1. Se-substituted InAs (F-43m, As-site dopant fraction 6.25%, dopant concentration 1.1×10²¹ cm⁻³), periodic doping, neutral charge state, lattice vectors held at pristine r2SCAN+rVV10 values, SOC off: HSE06 on r²SCAN geometries (remark: this method missed its lab check) rise of the absorption edge (undoped host with as many electrons in rigid bands) 1.615 eV, optical effective mass (undoped host with as many electrons in rigid bands) 0.248 m_e, unscreened plasma energy (undoped host with as many electrons in rigid bands) 2.48 eV
2. β-Ga2O3 (C2/m) with W on 4.17% of the Ga sites (1.6×10²¹ cm⁻³), periodic array of neutral dopants, site beside 6 O, at the undoped r2SCAN lattice, site symmetry m, no spin-orbit coupling: DFT-r2SCAN (remark: the same calculation in HSE06 missed its lab check; dopant states pin the Fermi level, so the carrier count is an estimate) rise of the absorption edge (undoped host with as many electrons in rigid bands) 0.422 eV, optical effective mass (undoped host with as many electrons in rigid bands) 0.321 m_e, unscreened plasma energy (undoped host with as many electrons in rigid bands) 0.905 eV
3. InGaZnO4 (R3m) with Ge on 6.25% of the Zn sites (7.7×10²⁰ cm⁻³), crystal with Ga and Zn in separate layers, periodic array of neutral dopants, at the undoped r2SCAN lattice, no spin-orbit coupling: TASK on r²SCAN geometries (remark: the same calculation in HSE06 missed its lab check) rise of the absorption edge (undoped host with as many electrons in rigid bands) 1.362 eV, optical effective mass (undoped host with as many electrons in rigid bands) 0.507 m_e, unscreened plasma energy (undoped host with as many electrons in rigid bands) 2.04 eV
4. InGaZnO4 (R3m) with Ti on 25% of the In sites (3.1×10²¹ cm⁻³), crystal with Ga and Zn in separate layers, periodic array of neutral dopants, at the undoped r2SCAN lattice, no spin-orbit coupling: LAK on r²SCAN geometries (remark: the same calculation in HSE06 missed its lab check; dopant states pin the Fermi level, so the carrier count is an estimate) rise of the absorption edge (undoped host with as many electrons in rigid bands) 0.654 eV, optical effective mass (undoped host with as many electrons in rigid bands) 0.340 m_e, unscreened plasma energy (undoped host with as many electrons in rigid bands) 1.22 eV
5. GaN (P63mc) with Mg on 2.08% of the Ga sites (9.2×10²⁰ cm⁻³), periodic array of neutral dopants, at the undoped r2SCAN lattice, no spin-orbit coupling: HSE06 on r²SCAN geometries (remark: this method missed its lab check) rise of the absorption edge (undoped host with as many holes in rigid bands) 0.245 eV, optical effective mass (undoped host with as many holes in rigid bands) 1.38 m_e, unscreened plasma energy (undoped host with as many holes in rigid bands) 0.957 eV
6. bulk GaN (P63mc) in which tin occupies 2.78% of the gallium positions (impurity density 1.2×10²¹ cm⁻³), neutral dopants in a periodic supercell, undoped r2SCAN lattice parameters, without SOC: TASK on r²SCAN geometries (remark: the same calculation in HSE06 missed its lab check) rise of the absorption edge (undoped host with as many electrons in rigid bands) 1.516 eV, optical effective mass (undoped host with as many electrons in rigid bands) 0.445 m_e, unscreened plasma energy (undoped host with as many electrons in rigid bands) 1.95 eV
7. As-site-doped GaAs (F-43m) with 3.4×10²⁰ Ge atoms per cm³ (1.56% of that sublattice), neutral dopants in a periodic supercell, undoped r2SCAN lattice parameters, without SOC: DFT-r2SCAN (remark: the same calculation in HSE06 missed its lab check) rise of the absorption edge (undoped host with as many holes in rigid bands) 0.284 eV, optical effective mass (undoped host with as many holes in rigid bands) 0.396 m_e, unscreened plasma energy (undoped host with as many holes in rigid bands) 1.09 eV
8. InGaZnO4 (R3m) with Sn on 4% of the Ga sites (4.9×10²⁰ cm⁻³), crystal with Ga and Zn in separate layers, periodic array of neutral dopants, at the undoped r2SCAN lattice, no spin-orbit coupling: TASK on r²SCAN geometries (remark: the same calculation in HSE06 missed its lab check) rise of the absorption edge (undoped host with as many electrons in rigid bands) 0.721 eV, optical effective mass (undoped host with as many electrons in rigid bands) 0.369 m_e, unscreened plasma energy (undoped host with as many electrons in rigid bands) 1.35 eV
9. As-site-doped GaAs (F-43m) with 3.4×10²⁰ S atoms per cm³ (1.56% of that sublattice), neutral dopants in a periodic supercell, undoped r2SCAN lattice parameters, without SOC: TASK on r²SCAN geometries (remark: the same calculation in HSE06 missed its lab check) rise of the absorption edge (undoped host with as many electrons in rigid bands) 0.592 eV, optical effective mass (undoped host with as many electrons in rigid bands) 0.189 m_e, unscreened plasma energy (undoped host with as many electrons in rigid bands) 1.58 eV
10. bulk GaN (P63mc) in which magnesium occupies 6.25% of the gallium positions (impurity density 2.7×10²¹ cm⁻³), neutral dopants in a periodic supercell, undoped r2SCAN lattice parameters, without SOC: HSE06 on r²SCAN geometries (remark: this method missed its lab check) rise of the absorption edge (undoped host with as many holes in rigid bands) 0.499 eV, optical effective mass (undoped host with as many holes in rigid bands) 1.36 m_e, unscreened plasma energy (undoped host with as many holes in rigid bands) 1.67 eV
11. Ge (Fd-3m) with Te on 3.12% of the Ge sites (1.4×10²¹ cm⁻³), periodic array of neutral dopants, at the undoped r2SCAN lattice, no spin-orbit coupling, conduction band edge taken at L: TASK on r²SCAN geometries (remark: the same calculation in HSE06 missed its lab check) rise of the absorption edge (undoped host with as many electrons in rigid bands) 0.897 eV, optical effective mass (undoped host with as many electrons in rigid bands) 0.237 m_e, unscreened plasma energy (undoped host with as many electrons in rigid bands) 3.99 eV
12. InGaZnO₄ (space group R3m) doped with 3.1×10²¹ cm⁻³ Nb on 25% of the Ga sites, crystal with separate Ga and Zn layers, neutral dopants in a periodic supercell, undoped r2SCAN lattice parameters, Cs site symmetry, without SOC: LAK on r²SCAN geometries (remark: the same calculation in HSE06 missed its lab check; another form is close in energy, and other methods may prefer it; dopant states pin the Fermi level, so the carrier count is an estimate) rise of the absorption edge (undoped host with as many electrons in rigid bands) 1.677 eV, optical effective mass (undoped host with as many electrons in rigid bands) 0.591 m_e, unscreened plasma energy (undoped host with as many electrons in rigid bands) 2.27 eV
13. P42/mnm SnO₂ with [Ta_Sn] = 1.7×10²¹ cm⁻³ (6.25% of Sn sites), neutral dopants in a periodic supercell, undoped r2SCAN lattice parameters, without SOC: DFT-r2SCAN (remark: the same calculation in HSE06 missed its lab check) rise of the absorption edge (undoped host with as many electrons in rigid bands) 1.818 eV, optical effective mass (undoped host with as many electrons in rigid bands) 0.454 m_e, unscreened plasma energy (undoped host with as many electrons in rigid bands) 2.29 eV
14. As-site-doped InAs (F-43m) with 6.6×10²⁰ C atoms per cm³ (3.7% of that sublattice), periodic doping, neutral charge state, lattice vectors held at pristine r2SCAN+rVV10 values, SOC off: HSE06 on r²SCAN geometries (remark: this method missed its lab check) rise of the absorption edge (undoped host with as many holes in rigid bands) 0.414 eV, optical effective mass (undoped host with as many holes in rigid bands) 0.457 m_e, unscreened plasma energy (undoped host with as many holes in rigid bands) 1.41 eV
15. As-site-doped InAs (F-43m) with 5.6×10²⁰ Se atoms per cm³ (3.12% of that sublattice), periodic doping, neutral charge state, lattice vectors held at pristine r2SCAN+rVV10 values, SOC off: LAK on r²SCAN geometries (remark: the same calculation in HSE06 missed its lab check) rise of the absorption edge (undoped host with as many electrons in rigid bands) 1.291 eV, optical effective mass (undoped host with as many electrons in rigid bands) 0.251 m_e, unscreened plasma energy (undoped host with as many electrons in rigid bands) 1.75 eV
16. Mg-substituted InP (F-43m, In-site dopant fraction 6.25%, dopant concentration 1.2×10²¹ cm⁻³), periodic doping, neutral charge state, lattice vectors held at pristine r2SCAN+rVV10 values, SOC off: LAK on r²SCAN geometries (remark: the same calculation in HSE06 missed its lab check) rise of the absorption edge 0.544 eV, optical effective mass of the holes 0.613 m_e, unscreened plasma energy 1.66 eV